First-principles data

According to HSE06 hybrid DFT, a (100)-oriented surface of AlAg2 [P4/nmm] (slab thickness = 4.3 Å) has a computed E_gap of 0.00 eV.
According to r2SCAN+D3(BJ)-ATM, a neutral Zr-site vacancy (V_Zr) (next to 6 N) in Zr7C2N5 [P-1] (supercell size: 28 atoms) has an electronic DOS in a window of about ±0.4 eV centered on the Fermi energy of 0.217 states/eV per atom.
At the GW (G₀W₀@PBE) level, a (100)-oriented surface of thallium gallium selenide (TlGaSe2) [I4/mcm] (slab thickness = 11.9 Å) shows a computed E_gap of 1.63 eV. As measured, bulk TlGaSe2 (C2/c) has a band gap of 1.93 eV.
At the r2SCAN meta-GGA level, the (10-10) surface of Fe2Si [P-62m] (5.6 Å film) shows an electronic DOS in a window of about ±0.2 eV centered on the Fermi energy of 0.649 states/eV per atom, a spin polarization near E_F of -34.42 % and a largest single-site spin moment (m_max) of 2.791 Bohr magnetons.
According to DFT-LDA, a (110)-oriented surface of In2ScYN4 [P4mm] (slab thickness = 4.7 Å) has a computed E_gap of 0.63 eV.
According to EV93, H6AsNO4 [I-42d] has a computed widest DOS gap near the Fermi level E_F of 4.851 eV and a computed HOMO-LUMO energy gap ΔE_HL of 4.851 eV.
According to PET-MAD-S 1.6 (machine-learned potential), the (11-20) surface of BaSrTe2 [R3m] (11.7 Å film) has a surface energy σ of 0.57 J/m².
According to r2SCAN meta-GGA, a neutral In-site vacancy (V_In) in In2PdY6 [P-62m] (pure-element reservoirs, 27-atom supercell) has a defect formation energy of 2.44 eV.